DFT results

At the MS0 level, Na2ZnSnSSe3 (space group Cm) shows a m_e* of 0.21 m₀. At the GLLB-SC level, carbon diselenide (CSe₂) (space group #205) (at a pressure of 1 GPa) shows a m_e* of 1.61 m₀. At the r2SCAN+D3(BJ) level, C₄H₆N₆S₃ (space group #15) (remark: doubtful) shows a m_e* of 4.77 m₀. At the r2SCAN meta-GGA level, ordered Mg₀.₂Cd₀.₄Zn₀.₄O (space group #1) (-3% biaxial strain parallel to (001)) shows a m_e* of 0.18 m₀. According to DFT-LDA, Ga1 S2 Sb1 Se1 (space group #8) (remark: doubtful: it relaxed to a cell whose proportions differ from the given one's by over 8%) has a m_e* of 0.78 m₀. At the MGGAC level, Ca1 H6 Ru1 Sr1 (space group #216) shows a m_e* of 0.75 m₀. At the r2SCAN+D3(BJ) level, C₄H₁₁NO₂Se (space group #31) (in the C₄H₁₁NO₂S lattice) shows a m_e* of 1.02 m₀. At the GLLB-SC level, ordered Mg₀.₅Cd₀.₂₅Zn₀.₂₅Te (space group #6) shows a m_e* of 0.14 m₀. According to HLE17, K3Na2AuO2Te (space group P-4m2) (+2% biaxial strain in the (001) plane) has a m_e* of 0.65 m₀. At the r2SCAN meta-GGA level, lanthanum hafnate (La₂Hf₂O₇) (space group #4) (in the La₂Ti₂O₇ lattice) shows a m_e* of 2.31 m₀. According to DFT-LDA, zinc silicate phase II (under uniaxial strain of -3% in the [001] direction, other dimensions fixed) has a m_e* of 0.34 m₀. At the r2SCAN+D4 level, C₁₂H₁₈Cd₂Cl₄N₆Se₂ (space group #2) (remark: doubtful) shows a m_e* of 3.07 m₀.